Computed values

crystal & symmetry & functional & volume [Å³ per atom] \\
\hline
Mg$_3$La$_2$Pd$_2$ & C2/m & MACE-MPA-0 (machine-learned potential) & 24.2 \\